Simulation summary

PBEsol run on Fr2Rb2Ag4Te3Se (Cm) finished: G_Hill = 15.38 GPa, Young's modulus E in the Hill approximation = 38.95 GPa, maximum zone-centre phonon frequency ω_max of the modelled cell = 162.9 cm⁻¹, mixing energy relative to FrRbAg2Te2 and FrRbAg2Se2 in the P-3m1 structure = 6.302 meV per atom, isotropic Poisson ratio (VRH) = 0.266, polycrystalline P-wave velocity = 2.803 km s⁻¹
PET-OMat-S (machine-learned potential) run on CaMg2P2 (No. 164) finished: G_Hill = 40.38 GPa, Young's modulus E in the Hill approximation = 97.86 GPa, elastic stiffness c11 = 115.5 GPa, elastic stiffness c12 = 38.08 GPa, elastic stiffness c13 = 27.87 GPa, elastic stiffness c33 = 94.57 GPa
PET-OMat-S (machine-learned potential) run on Cs3RbCl4 (Cmmm) finished: G_Hill = 6.33 GPa, Young's modulus E in the Hill approximation = 16.23 GPa, isotropic Poisson ratio (VRH) = 0.283, polycrystalline P-wave velocity = 2.619 km s⁻¹, aggregate shear-wave velocity VS = 1.442 km s⁻¹, Debye temperature from elastic constants = 136.9 K
SevenNet-l3i5 (machine-learned potential) run on Ta3Cu2 (I4/mmm) finished: G_Hill = 43.42 GPa, Young's modulus E in the Hill approximation = 120.8 GPa, elastic stiffness c11 = 208.6 GPa, elastic stiffness c12 = 172.6 GPa, elastic stiffness c13 = 164.5 GPa, elastic stiffness c33 = 250.6 GPa
PET-OMat-S (machine-learned potential) run on InGaAl4N2As4 (No. 8) finished: G_Hill = 36.24 GPa, Young's modulus E in the Hill approximation = 93.69 GPa, maximum zone-centre phonon frequency ω_max of the modelled cell = 666.0 cm⁻¹, mixing energy relative to InAl2NAs2 and GaAl2NAs2 in the P3m1 structure = -4.547 meV per atom, isotropic Poisson ratio (VRH) = 0.293, Vickers hardness predicted by an empirical model = 5.472 GPa
PET-OMAD-S (machine-learned potential) run on stannite Cu2ZnSiS4 (I-42m) finished: G_Hill = 35.59 GPa, Young's modulus E in the Hill approximation = 94.13 GPa, elastic stiffness c11 = 117.3 GPa, elastic stiffness c12 = 74.26 GPa, elastic stiffness c13 = 73.62 GPa, elastic stiffness c33 = 117.4 GPa
PET-OMAD-S (machine-learned potential) run on CuHg2InTe4 (No. 121) finished: G_Hill = 14.10 GPa, Young's modulus E in the Hill approximation = 38.22 GPa, elastic stiffness c11 = 53.37 GPa, elastic stiffness c12 = 38.89 GPa, elastic stiffness c13 = 38.59 GPa, elastic stiffness c33 = 56.34 GPa
PBEsol run on CaCdO2 (No. 152) finished: G_Hill = 20.68 GPa, Young's modulus E in the Hill approximation = 57.76 GPa, elastic stiffness c11 = 137.1 GPa, elastic stiffness c12 = 98.87 GPa, elastic stiffness c13 = 62.96 GPa
PET-OMAD-S (machine-learned potential) run on Ti4V2CN5 (P3m1) finished: G_Hill = 149.9 GPa, Young's modulus E in the Hill approximation = 379.5 GPa, elastic stiffness c11 = 518.6 GPa, elastic stiffness c12 = 166.4 GPa, elastic stiffness c13 = 124.2 GPa, elastic stiffness c33 = 565.4 GPa
r2SCAN run on MgO (P42/mnm) finished: G_Hill = 41.31 GPa, Young's modulus E in the Hill approximation = 111.2 GPa, elastic stiffness c11 = 135.8 GPa, elastic stiffness c12 = 103.6 GPa, elastic stiffness c13 = 103.0 GPa; vs expt.: MgO (Fm-3m): shear modulus = 130.8 GPa; MgO (cubic, Fm-3m): Young's modulus = 320 GPa
PET-OMAD-S (machine-learned potential) run on TiRhCu2 (No. 139) finished: G_Hill = 73.22 GPa, Young's modulus E in the Hill approximation = 192.8 GPa, elastic stiffness c11 = 252.7 GPa, elastic stiffness c12 = 173.5 GPa, elastic stiffness c13 = 123.9 GPa, elastic stiffness c33 = 241.0 GPa
PET-OMat-S (machine-learned potential) run on FeIrRh3 (No. 8) (remark: not the ground state) finished: G_Hill = 164.7 GPa, Young's modulus E in the Hill approximation = 393.9 GPa, maximum zone-centre phonon frequency ω_max of the modelled cell = 227.4 cm⁻¹, mixing energy relative to FeIr4 and FeRh4 in the I4/m structure = -10.30 meV per atom, isotropic Poisson ratio (VRH) = 0.196, polycrystalline P-wave velocity = 5.626 km s⁻¹
vdW-DF2 run on Li2PbF6 (P-31m) finished: G_Hill = 32.86 GPa, Young's modulus E in the Hill approximation = 82.97 GPa, elastic stiffness c11 = 93.88 GPa, elastic stiffness c12 = 32.46 GPa, elastic stiffness c13 = 43.56 GPa
PET-OMAD-S (machine-learned potential) run on PbSnSeTe (No. 160) finished: G_Hill = 16.86 GPa, Young's modulus E in the Hill approximation = 44.98 GPa, elastic stiffness c11 = 70.44 GPa, elastic stiffness c12 = 21.12 GPa, elastic stiffness c13 = 42.99 GPa, elastic stiffness c33 = 51.37 GPa
MACE-MPA-0 (machine-learned potential) run on SrCaAl4O8 (No. 216) finished: G_Hill = 47.31 GPa, Young's modulus E in the Hill approximation = 129.1 GPa, elastic stiffness c11 = 184.7 GPa, elastic stiffness c12 = 145.1 GPa, elastic stiffness c44 = 83.71 GPa, isotropic Poisson ratio (VRH) = 0.364
MACE-MPA-0 (machine-learned potential) run on MgCdHg2Te4 (No. 111) finished: G_Hill = 13.21 GPa, Young's modulus E in the Hill approximation = 35.23 GPa, maximum zone-centre phonon frequency ω_max of the modelled cell = 215.4 cm⁻¹, mixing energy relative to MgCd3Te4 and MgHg3Te4 in the P-43m structure = 0.838 meV per atom, isotropic Poisson ratio (VRH) = 0.334, polycrystalline P-wave velocity = 2.977 km s⁻¹
BEEF-vdW run on CsCaAs (No. 129) finished: G_Hill = 10.30 GPa, Young's modulus E in the Hill approximation = 25.99 GPa, elastic stiffness c11 = 40.81 GPa, elastic stiffness c12 = 6.04 GPa, elastic stiffness c13 = 11.48 GPa
PET-MAD-S 1.6 (machine-learned potential) run on Cu2HgGeSe2Te2 (No. 42) finished: G_Hill = 20.91 GPa, Young's modulus E in the Hill approximation = 55.59 GPa, isotropic Poisson ratio (VRH) = 0.329, polycrystalline P-wave velocity = 3.554 km s⁻¹, aggregate shear-wave velocity VS = 1.794 km s⁻¹, Debye temperature from elastic constants = 202.2 K
PET-OMat-S (machine-learned potential) run on LaRu2Sb2 (No. 139) finished: G_Hill = 43.62 GPa, Young's modulus E in the Hill approximation = 114.2 GPa, elastic stiffness c11 = 160.5 GPa, elastic stiffness c12 = 90.85 GPa, elastic stiffness c13 = 63.78 GPa, elastic stiffness c33 = 148.0 GPa
PET-OMAD-S (machine-learned potential) run on Cd2ZnSeTe2 (No. 156) finished: G_Hill = 16.49 GPa, Young's modulus E in the Hill approximation = 44.10 GPa, elastic stiffness c11 = 70.58 GPa, elastic stiffness c12 = 32.07 GPa, elastic stiffness c13 = 30.29 GPa, elastic stiffness c33 = 80.07 GPa
GFN1-xTB (tight binding) run on Ga8P3As4Sb (No. 6) finished: G_Hill = 31.44 GPa, Young's modulus E in the Hill approximation = 80.49 GPa, isotropic Poisson ratio (VRH) = 0.280, Vickers hardness predicted by an empirical model = 4.747 GPa, polycrystalline P-wave velocity = 4.709 km s⁻¹, aggregate shear-wave velocity VS = 2.603 km s⁻¹
LC-ωPBE run on KLaGe2O6 (No. 44) (remark: doubtful: the cell is unstable against strain in DFT) finished: G_Hill = 142.1 GPa, Young's modulus E in the Hill approximation = 351.7 GPa, isotropic Poisson ratio (VRH) = 0.237, polycrystalline P-wave velocity = 7.990 km s⁻¹, aggregate shear-wave velocity VS = 4.688 km s⁻¹, Debye temperature from elastic constants = 700.7 K
SevenNet-l3i5 (machine-learned potential) run on SrPdO3 (No. 182) finished: G_Hill = 37.28 GPa, Young's modulus E in the Hill approximation = 97.34 GPa, elastic stiffness c11 = 105.1 GPa, elastic stiffness c12 = 52.89 GPa, elastic stiffness c13 = 57.23 GPa, elastic stiffness c33 = 263.0 GPa
PBEsol run on LaAuCdSb2 (No. 156) finished: G_Hill = 23.32 GPa, Young's modulus E in the Hill approximation = 61.44 GPa, elastic stiffness c11 = 111.1 GPa, elastic stiffness c12 = 39.62 GPa, elastic stiffness c13 = 37.29 GPa, elastic stiffness c33 = 68.55 GPa